Computed values

monolayer MoSe2 on TiS2; r2SCAN+rVV10 with HSE06 band edges (remark: this method failed a lab check: a barrier's change between two contacts, against spectra); n-type barrier height 1.72 eV; p-type barrier height 0.0847 eV
monoclinic Y2GeO5(10-1) contacted by cubic TiN(100); r2SCAN+rVV10 with HSE06 band edges (remark: this method failed a lab check: a barrier's change between two metals on one substrate); n-type barrier height 1.00 eV; p-type barrier height 4.86 eV